{"formula": "GaAs0.9375P0.0625/AlAs on GaAs(001)", "xc": "HSE06 + SOC", "conduction band offset of AlAs with respect to GaAs0.9375P0.0625 [eV]": 0.0507, "valence band offset of GaAs0.9375P0.0625 with respect to AlAs [eV]": 0.566, "calculated energy gap of GaAs0.9375P0.0625 [eV]": 1.35, "calculated energy gap of AlAs [eV]": 1.97}
{"formula": "RuIn3 (100) deposited on Si2N2O (110)", "xc": "r2SCAN+rVV10", "ideal work of separation [J m⁻²]": 1.67, "shortest film–substrate distance [Å]": 2.12, "interface dipole Δ [eV]": -1.33}
{"formula": "BaNiF6 (10-10) deposited on monoclinic HfZrO4 (001) [ferroelectric hafnia (100)]", "xc": "r2SCAN+rVV10", "ideal work of separation [J m⁻²]": 1.25, "shortest film–substrate distance [Å]": 1.82, "interface dipole Δ [eV]": -0.554}
{"formula": "AgBr (100)/Ta3N5 (001) heterostructure", "xc": "r2SCAN+rVV10 with HSE06 band edges", "valence band offset of AgBr with respect to Ta3N5 [eV]": 0.663, "conduction band offset of AgBr with respect to Ta3N5 [eV]": 0.372}
{"formula": "Ti (10-11) deposited on orthorhombic CaSnO3 (010)", "xc": "r2SCAN+rVV10", "remark": "this method failed a lab check: work of separation", "ideal work of separation [J m⁻²]": 5.67}
{"formula": "MoTeS/HfSe2 vdW heterojunction", "xc": "r2SCAN+rVV10", "interlayer binding energy per unit area [meV Å⁻²]": 15.6, "interlayer distance d [Å]": 3.37, "interface dipole Δ [eV]": 0.0364}
{"formula": "TiSe2 (0001)/hexagonal GaN (10-10) stack", "xc": "r2SCAN+rVV10 with HSE06 band edges", "remark": "this method failed a lab check: a barrier's change between two metals on one substrate", "n-type SBH [eV]": 2.04, "p-type SBH [eV]": 1.16}
{"formula": "Ti3OsB4", "sg": "Pmmm", "xc": "r²SCAN", "formation energy per atom [eV/atom]": -1.03}
{"formula": "Na3CuTa2Sb2O12", "sg": "P42/n", "xc": "r²SCAN", "modulus of rigidity [GPa]": 106, "Young's modulus [GPa]": 262}
{"formula": "NaBr (100)/hexagonal CdSe (10-10) heterostructure", "xc": "r2SCAN+rVV10 with HSE06 band edges", "valence band offset of NaBr with respect to CdSe [eV]": -1.41, "conduction band offset of NaBr with respect to CdSe [eV]": 2.47}
{"formula": "Ti2SiC", "sg": "R-3m", "xc": "r²SCAN", "atomic volume [Å^3/atom]": 13.0}
{"formula": "SiH/ZrSSe vdW heterojunction", "xc": "r2SCAN+rVV10 with HSE06 band edges", "remark": "unreliable, as it has next to no gap", "conduction band offset of SiH with respect to ZrSSe [eV]": 2.30}
{"formula": "Ba2ZrO4 (001)/LiCl (100) heterostructure", "xc": "r2SCAN+rVV10 with HSE06 band edges", "valence band offset of Ba2ZrO4 with respect to LiCl [eV]": 2.34, "conduction band offset of Ba2ZrO4 with respect to LiCl [eV]": -0.948}
{"formula": "KF (100) deposited on Na3AgO2 (001)", "xc": "r2SCAN+rVV10", "ideal work of separation [J m⁻²]": 0.596, "shortest film–substrate distance [Å]": 2.18, "interface dipole Δ [eV]": 0.0530}
{"formula": "interface of Ga0.125Al0.875N with AlN on a (0001) AlN substrate", "xc": "HSE06 + SOC", "remark": "this method failed a lab check: barrier for holes", "valence band offset of Ga0.125Al0.875N with respect to AlN [eV]": 0.0379}
{"formula": "Pm-3m Ba3SnO(100) on P4/mbm Nb3Si2(100)", "xc": "r2SCAN+rVV10", "ideal work of separation [J m⁻²]": 1.90, "shortest film–substrate distance [Å]": 2.73, "contact potential difference Φ(Ba3SnO) − Φ(Nb3Si2) [eV]": -0.401}
{"formula": "InAlN2(110)", "sg": "Pna21", "xc": "r²SCAN", "E_surf [J m⁻²]": 1.89}
{"formula": "SrF2 (110) deposited on ZnCr2O4 (110)", "xc": "r2SCAN+rVV10", "ideal work of separation [J m⁻²]": 1.04, "shortest film–substrate distance [Å]": 2.03, "interface dipole Δ [eV]": -2.17}
{"formula": "t-HfO2 (100) deposited on t-ZrO2 (100), fit 3", "xc": "r2SCAN+rVV10", "ideal work of separation [J m⁻²]": 3.61, "shortest film–substrate distance [Å]": 2.06, "interface dipole Δ [eV]": 0.240}
{"formula": "HfRe3CoIr3", "sg": "P-6m2", "xc": "r²SCAN", "net spin moment [μB per atom]": 0.00}
{"formula": "MoC (11-20)/AlN (11-20) stack", "xc": "r2SCAN+rVV10 with HSE06 band edges", "remark": "this method failed a lab check: a barrier's change between two metals on one substrate", "n-type SBH [eV]": 2.02, "p-type SBH [eV]": 3.63}
{"formula": "P63mc BeO(0001)B on P-3m1 MgO2H2(0001), fit 2", "xc": "r2SCAN+rVV10 with HSE06 band edges", "valence band offset of BeO with respect to MgO2H2 [eV]": 0.997, "conduction band offset of BeO with respect to MgO2H2 [eV]": 4.05}
{"formula": "interface of CdTe with Mg0.4375Hg0.5625Te on a (001) CdTe substrate", "xc": "HSE06 + SOC", "conduction band offset of Mg0.4375Hg0.5625Te with respect to CdTe [eV]": -0.287, "valence band offset of CdTe with respect to Mg0.4375Hg0.5625Te [eV]": -0.0116, "calculated energy gap of CdTe [eV]": 1.27, "calculated energy gap of Mg0.4375Hg0.5625Te [eV]": 0.968}
{"formula": "CaSe (100)/NiO (100) heterostructure", "xc": "r2SCAN+rVV10 with HSE06 band edges", "valence band offset of CaSe with respect to NiO [eV]": 1.35, "conduction band offset of CaSe with respect to NiO [eV]": -0.429}